## hydroxylated m-HfO$_2$(001) slab with 7.6 bridge-bonded OH per nm² of surface, F atom (bonded to 2 Hf of the surface) of reacted XeF2 (split into Xe (with no bond to the surface) and 2 × F (on Hf)), surface coverage 0.95 nm⁻²
r2SCAN ΔSCF on r2SCAN+rVV10 geometries results
remark: not checked against measurements; other products may be lower
core-level F 1s binding-energy shift (relative to F bonded to Xe in gaseous XeF2): -0.88 eV
initial-state part of the F 1s shift (relative to F bonded to Xe in gaseous XeF2): 0.06 eV
final-state (screening) part of the F 1s shift (relative to F bonded to Xe in gaseous XeF2): -0.94 eV